Calculated properties

HSE06 run on Bi₂Sn₂Ca (Cmcm, No. 63), (001)-oriented surface, 4.6 Å slab finished: D(E) averaged from about 0.2 eV below to about 0.2 eV above E_F = 0.292 states/eV per atom
r²SCAN+SOC run on D022 InPd₃, Re_In, on 1 of 8 sublattice sites finished: energy of substitution = 2.98 eV
MGGAC run on Ag₂TeI₆ (P3̄1m, No. 162) (remark: doubtful) finished: average electron effective mass = 0.76 m_0
r²SCAN+D3(BJ) run on InGa3Te2Se2 (Cm), sheet, 2 layers (remark: doubtful) finished: E_vac − E_VBM = 5.51 eV